Hf3UC4 in Cmmm, (201) face / RPBE / adsorption energy of atomic nitrogen at the GGA-RPBE level: -0.71 eV
Ca3AgSi3 in C2/m, (20-1) surface / RPBE / adsorption energy of atomic nitrogen at the GGA-RPBE level: -0.53 eV
TcTa2B2 in Pmmn, (001) face / RPBE / adsorption energy of atomic nitrogen at the GGA-RPBE level: -1.10 eV
GaZnBa2 in P21/m, (10-1) face / RPBE / adsorption energy of atomic nitrogen at the GGA-RPBE level: -0.75 eV
InSr5 in Pnma, (010) face / RPBE / adsorption energy of atomic nitrogen at the GGA-RPBE level: -1.10 eV
BiAl4Sb3 in Pmn21, (010) face / RPBE / adsorption energy of atomic nitrogen at the GGA-RPBE level: 0.89 eV
B2 RhY, (110) face / RPBE / adsorption energy of atomic nitrogen at the GGA-RPBE level: -0.45 eV
ThY2GeSi4 in Amm2 / RPBE / adsorption energy of atomic nitrogen at the GGA-RPBE level: -0.83 eV
Rh2Y2Li in P4/mbm / RPBE (remark: −0.54 eV on another face) / adsorption energy of atomic nitrogen at the GGA-RPBE level: -0.76 eV
Ru3ZrC in Pm-3m, (100) face / RPBE / adsorption energy of atomic nitrogen at the GGA-RPBE level: -1.49 eV
RhY4Se3 in I4/mmm, (100) face / RPBE / adsorption energy of atomic nitrogen at the GGA-RPBE level: -0.65 eV
C15 Rh2Y / RPBE (remark: −0.34 eV and −0.26 eV on other faces) / adsorption energy of atomic nitrogen at the GGA-RPBE level: -0.65 eV
BiSnNd4ON in Pmn21, (010) face / RPBE / adsorption energy of atomic nitrogen at the GGA-RPBE level: -0.60 eV
Cu2NiLa6Ge3 in P21/m, (001) face / RPBE / adsorption energy of atomic nitrogen at the GGA-RPBE level: -1.39 eV
Al4Ir3CoY4 in Pm, (101) face / RPBE / adsorption energy of atomic nitrogen at the GGA-RPBE level: -1.13 eV
Co6HfScB4 in Pmmm, (010) face / RPBE / adsorption energy of atomic nitrogen at the GGA-RPBE level: -1.20 eV
Bi3RuLa6Se2 in C2/m, (10-1) face / RPBE / adsorption energy of atomic nitrogen at the GGA-RPBE level: -1.26 eV
Pr2TbTaN4 in C2/c / RPBE / adsorption energy of atomic nitrogen at the GGA-RPBE level: 0.27 eV
Heusler InMnNi2, (110) face / RPBE / adsorption energy of atomic nitrogen at the GGA-RPBE level: -0.30 eV / adsorption energy of atomic oxygen at the GGA-RPBE level: -0.05 eV / ΔE_N* − ΔE_O* (RPBE): -0.26 eV
Rh11Ti in P-3m1, (0001) face / RPBE / adsorption energy of atomic nitrogen at the GGA-RPBE level: -0.12 eV / adsorption energy of atomic oxygen at the GGA-RPBE level: 0.60 eV / ΔE_N* − ΔE_O* (RPBE): -0.71 eV
C15 Ir2La, (100) face, slab: large / RPBE / adsorption energy of atomic nitrogen at the GGA-RPBE level: -0.89 eV / adsorption energy of atomic oxygen at the GGA-RPBE level: -0.78 eV / ΔE_N* − ΔE_O* (RPBE): -0.11 eV
Sc2Th2Y6Ca2C15 in P2/m, (001) face / RPBE / adsorption energy of atomic nitrogen at the GGA-RPBE level: -1.09 eV
Ni3Ca2 in R-3m, (0001) face / RPBE / adsorption energy of atomic nitrogen at the GGA-RPBE level: -0.07 eV
Zr3UC4 in I4132, (100) face / RPBE / adsorption energy of atomic nitrogen at the GGA-RPBE level: -0.71 eV